amorphous GaZnO_x (Ga/Zn = 5/1), Ga atom (bonded to 4 O at 1.83 to 1.85 Å), non-defective cell, melt-quench realization 8 / r2SCAN with semicore states (remark: such values missed their lab check; a learned potential made the glass) / ⁷¹Ga C_Q -20.1 MHz
N on O's site near the interface of amorphous Al2O3 on amorphous InGaZnO4, 0.4 Å into the amorphous Al2O3 from interface 2, at a site bonded to 2 Al + 2 In / hybrid DFT (HSE06) (remark: one site in one model; this method missed its lab check) / isotropic 14N hyperfine parameter at the most spin-polarized atom in charge state 0 21.2 MHz
MoO2I2* → MoO2I* + I* on Mo(110) precovered with 14.3 Al/nm², 1.12 nm² surface supercell / harmonic transition-state theory on optB88-vdW//rev-vdW-DF2 (remark: the same calculation in rev-vdW-DF2 missed its lab check on clean surfaces' barriers; it may split as it lands; may be too fast, as any rise to the separated fragments isn't counted) / log10 of the forward rate constant in s⁻¹ at 200 °C 7.9 / log10 of the forward rate constant in s⁻¹ at 300 °C 8.6 / log10 of the forward rate constant in s⁻¹ at 400 °C 9.1
bare Ge(100) p(2×2) surface with tilted dimers, O atom (bonded to H and C) of intact adsorbed EtCOOH, adsorbate coverage of 0.78 per nm² / r2SCAN ΔSCF on r2SCAN+rVV10 geometries (remark: less sure, as electrons probably drifted into a level that the hole pulls down) / O 1s binding energy (referenced to the vacuum level of the adsorbate-free surface, calibrated to one measured line) 538.76 eV
AlN(10-10) passivated with one NH2 group on every outermost Al and one H atom on every outermost N, band of the wag of NH2 bonded to Al (the lower in wavenumber of 2 such; one mode per cell) at the reacting site after the step N-H* + HfCl4 → N-HfCl3* + HCl, 0.9 nm² supercell / r2SCAN+rVV10 (remark: not checked against measurements; noisy force constants; the product may have lower forms; less sure, as it couples to atoms that were held) / infrared intensity I_⊥ (per cell, field perpendicular to the surface plane) 15 km/mol
non-crystalline GeSe2, reaction Se-Se + HBr → Se-Br + H-Se of one molecule with one Se-Se bond, at one 2.34 Å bond picked for a low transition state and for a low product, with the attacked Se bonded to 1 Se and 1 Ge, and the leaving Se to 1 Se and 1 Ge at an angle of 101° to the bond / r2SCAN+rVV10 (remark: barely checked against measurements; a learned potential made the glass; other bonds change too; probably about 0.2 eV too low, to judge by coupled cluster on molecules; the highest of 2 saddles) / activation barrier ΔE‡ referenced to the molecule's most stable precursor state at the bond 1.13 eV
Zn2SnO4 (P4122) with Cl at 1.56% of the O positions and a dopant density of 7.7×10^20 cm^-3, periodic array of neutral dopants, site beside 3 Zn and 1 Sn, at the undoped r2SCAN lattice / DFT (r2SCAN) (remark: not checked against measurements) / direction-averaged linear strain of the lattice at zero stress 0.416 % / eigenstrain along the c axis 0.366 % / fractional change in lattice spacing normal to c if the supercell were relaxed 0.441 % / linear lattice strain per unit dopant concentration 5.39 Å3 / theoretical bandgap shift caused solely by the dopants' lattice strain -0.050 eV
cubic BN (F-43m) with S on 6.25% of the N sites (5.3×10²¹ cm⁻³), periodic array of neutral dopants, at the undoped r2SCAN lattice, no spin-orbit coupling / DFT (r2SCAN) (remark: not checked against measurements) / mean energy of the S d level in the conduction band relative to the VBM 7.55 eV / lowest energy of the sulfur d level in the conduction band, referenced to the top of the valence band 7.32 eV / upper edge of the sulfur d resonance in the conduction band with respect to the valence-band maximum 7.81 eV / electron occupancy of the resonant S d level in the CB 0.0 % / dopant (S) contribution to the S d level within the conduction band (CB) 34 %
wurtzite gallium nitride [P63mc], Fe–Mg complex (Fe_Ga–Mg_Ga), charge 0, Cs symmetry, local vibrational mode: the 3rd highest of 3, in a phonon gap / DFT (r2SCAN) (remark: its lab check passed, but had no case like this) / harm. freq. 362 cm-1 / ω_harm (²⁶Mg substituted for ²⁴Mg at the defect Mg) 358 cm-1
reaction NH3* → NH2* + H* on Rh(211) precovered with 1.7 hfac per nm², 1.78 nm² cell, hfac: hexafluoroacetylacetonate / harmonic transition-state theory on r2SCAN+rVV10//rev-vdW-DF2 (remark: the same calculation in rev-vdW-DF2 missed its lab check on clean surfaces' barriers; the layer has a lower arrangement that the search missed; the search may have missed a lower arrangement of the layer; any barrier to entering the layer is left out; the slab's lower magnetic state isn't used) / log10 of the probability of reaction per impinging gas molecule at 300 °C, provided the layer does not block it 0.0
amorphous In-Ga-Zn-O (In:Ga:Zn = 2:1:3), O atom (bonded to 3 In and 1 Ga at 1.88 to 2.29 Å), non-defective cell, melt-quench realization 5 / r2SCAN with semicore states (remark: such values missed their lab check; a learned potential made the glass; the sign means little, as η is near 1) / nuclear quadrupole coupling constant C_Q of ¹⁷O -3.37 MHz
cleavage of SiH3Cl* into SiH3* and Cl* on the (100) face of Co/Si-terminated CoSi predosed with 2.6 acac per square nanometre, 1.56 nm² cell, acac: acetylacetonate / r2SCAN+rVV10//rev-vdW-DF2 (remark: the same calculation in rev-vdW-DF2 missed its lab check on clean surfaces' barriers; the barrier may be too high, as the path starts above the reactants' lowest state; the slab's lower magnetic state isn't used; the clean surface's cell may differ in width) / ΔE_TS relative to the clean surface (gas-phase reference for both) 1.33 eV
O interstitial near the interfaces of HfO2 on SiO2 on Si(110), interface 1: SiO2/top Si(110) face, depth into amorphous SiO2: 1.1 Å, bonded neighbors: 2 Si (charge 0), 2 Si (charge -2) / HISS (remark: one site in one model; shallow levels aren't counted; the defect moves or rebonds away from this site) / charge state of lowest formation energy over the whole Si band gap 0.00 e
amorphous GaZnO_x (Ga/Zn = 1/1), metal atom (of those within 4 Å) whose 1s level changes most at interstitial H (charge +1) / LAK ΔSCF on r2SCAN geometries (remark: not checked against measurements; a learned potential made the glass; without the cell's charged background, about 0.2 eV higher per unit of positive charge; some sites include a lasting rearrangement of the glass) / minimum Zn 2p core-level binding-energy shift over 14 Zn sites (relative to the Zn mean in the defect-free film) -0.18 eV / maximum ΔE_B(Zn 2p) over 14 Zn-occupied sites, referenced to the mean for Zn in the defect-free film 0.94 eV
the reaction SiH3Cl* → SiH3* + Cl* on Ni/Si-terminated NiSi(111) precovered with 2.6 PF3 per nm², 1.16 nm² cell / r2SCAN+rVV10//rev-vdW-DF2 (remark: not checked against measurements; an adsorbed state may be short-lived) / reaction energy with each species adsorbed separately -1.64 eV
non-crystalline La2O3, reaction La-O + HBr → La-Br + H-O of one molecule with one La-O bond, reaction at one typical 2.48 Å bond, where the attacked La has 7 O ligands and the departing O binds 4 La at 93°, 98° and 103° to that bond / PBE0-D3(BJ) on r2SCAN+rVV10 geometries (remark: a learned potential made the glass) / theoretical electronic gap of the cell at k = 0 before the gas molecule enters 5.51 eV
Zn on Si's site near the interface of amorphous SiO2 on amorphous InGaZnO4 (model 2), 1.6 Å into the amorphous SiO2 from interface 2, at a site bonded to 4 O / HISS (remark: one site in one model; includes a wider rearrangement of the stack; not converged with the cell's size; the same calculation in HSE06 missed its lab check) / defect effective U parameter centered on charge state -1 -0.34 eV
amorphous In-Ga-Zn-O (In:Ga:Zn = 1:1:2), O atom (bonded to 1 In, 1 Ga and 2 Zn; 2.76 Å from the defect) at an O vacancy with one H 2.4 Å away (charge -1; as H on metal; the missing O was bonded to 1 In, 1 Ga and 2 Zn; the metals nearest to the vacant site are Zn at 1.5 Å, Zn at 1.6 Å, In at 2.0 Å, Ga at 3.0 Å and Ga at 3.6 Å) / DFT (r2SCAN) (remark: not checked against measurements; a learned potential made the glass; it may ionize in a larger cell; metals trap two of the electrons, and in HSE06 such forms are almost never as stable as charge +1; includes a lasting rearrangement of the glass; without the cell's charged background, about 0.2 eV higher per unit of positive charge; with the core hole its sign may differ) / O 1s binding energy shift without final-state effects, relative to the O average in the defect-free film 0.18 eV / defect-induced initial-state shift in the O 1s binding energy of the same atom 0.08 eV
bare (110)-oriented tungsten surface, Ru atom (bonded to 8 C, and to W of the surface) of intact adsorbed RuCpEt(CO)2, adsorbate coverage of 0.88 per nm² / r2SCAN on r2SCAN+rVV10 geometries / ground-state partial charge on Ru from Bader analysis 0.51 e / net Bader charge of the core-ionized ruthenium atom, core-hole charge included 0.17 e / Bader electrons gained by the adsorbate upon core-hole creation (overestimates the charge transfer) 0.98
reaction TiO(CH3CH(CH3)O)3* → Ti(CH3CH(CH3)O)3* + O* on N/Ti-terminated TiN(100) / harmonic transition-state theory on optB88-vdW//rev-vdW-DF2 (remark: the same calculation in rev-vdW-DF2 missed its lab check on barriers; a lower minimum than the products' lies just after the saddle) / 300 °C reverse rate constant per site at unit coverages, log10(k/s⁻¹) 6.8
an N vacancy with added 2 H near the interface of Si3N4 on the polar faces of GaN, 6.0 Å into the GaN from interface 2, the N face, (000-1), of GaN against Si3N4 / hybrid DFT (HSE06) (remark: one site in one model; its depth differs with its charge) / integrated spin density in charge state +2 1 μ_B / largest local magnetic moment by Hirshfeld analysis, on Ga, charge state +2 0.25 μ_B
cubic BN (F-43m) with Ge on 3.12% of the N sites (2.7×10²¹ cm⁻³), periodic array of neutral dopants, at the undoped r2SCAN lattice, site symmetry 3m, no spin-orbit coupling / LAK on r2SCAN geometries (remark: not checked against measurements; another form is close in energy, and other methods may prefer it) / theoretical ⟨E_IB⟩ − E_V of the lowest majority-spin gap impurity band 1.64 eV / theoretical minimum energy of the lowest spin-majority impurity band in the band gap, measured from the valence band maximum 1.38 eV / theoretical top of the lowest majority-spin impurity band in the gap above the valence band edge 2.01 eV / occupancy f of the lowest majority-spin impurity band (IB) in the gap 100 % / fraction on Ge of the lowest majority-spin impurity band in the gap 32 % / fraction on the neighbours of Ge of the lowest majority-spin impurity band in the gap 28 %
In segregated to the coincidence interface between Ru(0001) and O-terminated alpha-quartz SiO2(0001), 0.82 nm² of interface per solute atom, surface cell ratio 13:4, relative rotation 13.9°, residual SiO2 strain -0.9% / -0.9% / RPBE (remark: the same calculation in r2SCAN missed its lab check; an idealized interface, with no sites tried inside the SiO2; the fracture surfaces are metastable; the bare oxygen-rich face may have a lower form) / solute-induced change in the work of separation per solute atom in the Rice-Wang model, solute on the Ru side after fracture (negative = embrittling) -0.81 eV
alpha-quartz SiO2(0001) bearing 9.7 geminal silanol groups per square nanometer, surface O atom (bonded to H and Si, and to Si of the adsorbate; donating an H bond to O; 0.1 Å below the adsorbate-free surface's top heavy atom) beside intact adsorbed SiH2, adsorbate coverage of 0.70 per nm² / r2SCAN ΔSCF on r2SCAN+rVV10 geometries (remark: its lab check passed, but had no case like this) / O 1s binding energy (referenced to the vacuum level of the adsorbate-free surface, calibrated to one measured line) 539.10 eV / oxygen 1s core-electron binding energy shift (ΔCEBE) from the same level in the substrate 1.09 eV / initial-state contribution to the substrate-referenced oxygen 1s binding-energy shift 1.10 eV / final-state term of ΔE_B(O 1s) relative to the substrate peak -0.01 eV
unfunctionalized NiAl(110), ordered monolayer of the amine C12H27N (R-NH2 → RNH2*, R = dodecyl), 4.33 molecules per square nanometre, with 1 in the computational cell / rev-vdW-DF2 (remark: not checked against measurements) / average reaction energy per adsorbate (uncoated surface and gas as reference, negative = favourable) -1.70 eV / areal reaction energy ΔE/A (uncoated surface and gas as reference, ΔE < 0 favorable) -7.4 eV/nm² / Φ_bare 4.95 eV
monoclinic hafnium oxide, Rh-for-Hf substitution, charge +1, spin 1, about C1 symmetry, nucleus: O with 1 Rh at 2.09 Å and 3 Hf at 2.17 to 2.30 Å, 2.09 Å from the atom with the most spin / r2SCAN on HSE06 geometries / quadrupolar coupling constant χ of oxygen-17 -4.20 MHz / integrated spin magnetization in the atom's Voronoi volume 0.021 electrons
Si–O bond-breaking reaction of the SiO2 model cluster Si(OSiH3)2(OH)-OH with HF and HCl in water, associative mechanism, 3 additional explicit waters, preformed etchant complex at 1 mol/L / B3LYP-D4/C-PCM (remark: this method missed its lab check) / free energy difference at 25 °C between the two points that fix the ωB97M-V barrier (upper minus lower) 66.2 kJ/mol
the reaction Ru(C2H5)Cp(CO)2* → Ru(C2H4)Cp(CO)2* + H* on Ru(10-15) precovered with 1.8 (Cp) per nm², 1.69 nm² cell / RPBE//rev-vdW-DF2 (remark: the barrier may be far too high, as the path may not begin at the reactant's lowest pose) / activation energy (E_a) relative to the adsorbed reactant state 1.35 eV / E_TS − E(gas-phase reactant) 0.80 eV
ruthenium at the Σ9 (114)[1-10] symmetric tilt grain boundary in fcc copper, one solute per 1.08 nm² of boundary area / RPBE (remark: only its sign in r2SCAN was checked against measurements) / ΔW_sep per solute atom (Rice-Wang), solute at the most stable site of either fracture surface, negative for embrittlement 0.40 eV
OH-terminated β-Ga2O3(010) with 5.8 terminal OH/nm² plus 5.8 bridging OH/nm², reaction O-ZnMe* + H2O → O-Zn(OH)* + CH4 (co-reactant's ligand exchange; following O-H* + ZnMe2 → O-ZnMe* + CH4; the grafted Zn is bonded to one O and two OH of the surface), surface cell area 1.37 nm² / rev-vdW-DF2//r2SCAN+rVV10 (remark: r2SCAN+rVV10 missed its lab check on barriers) / E_a from the adsorbed state 1.14 eV / saddle-point energy relative to the separated reactants 0.40 eV / backward barrier from the adsorbed products 0.54 eV
amorphous In-Ga-Zn-O (In:Ga:Zn = 2:3:1), In atom (neighbours O at 2.09, 2.14, 2.15, 2.18, 2.41 and 2.48 Å; nearest metal Ga at 3.06 Å; 5.03 Å from the defect) at an O vacancy holding one H (charge 0; as H on metal; the missing O was bonded to 1 In, 1 Ga and 1 Zn; nearest metals Ga at 1.9 Å, Zn at 2.0 Å, In at 2.1 Å, In at 3.2 Å and In at 3.2 Å) / LAK on r2SCAN geometries (remark: not checked against measurements; a learned potential made the glass; it may ionize in a larger cell; the isotropic part lacks core polarization; this form is never the stable one in HSE06) / a_iso(¹¹⁵In) 55.8 MHz / smallest-magnitude eigenvalue of the In-115 hyperfine matrix 55.2 MHz / ¹¹⁵In A-tensor principal value (middle by absolute value) 55.8 MHz / ¹¹⁵In hyperfine interaction along the principal axis of strongest coupling 56.6 MHz
Ni substituting for Cu at the coincidence interface of Al-terminated θ-CuAl2(001) with Ta-terminated WC-type TaN(0001), one solute atom per 1.08 nm², matched at 3:15 surface cells, rotated by 15°, TaN strained by 0.1% and -3.7% / DFT (PBEsol) (remark: not checked against measurements; an idealized interface, with no sites tried inside the TaN) / E_seg at the most stable segregation site, relative to a substitutional site in bulk CuAl2 (negative if bound) -0.18 eV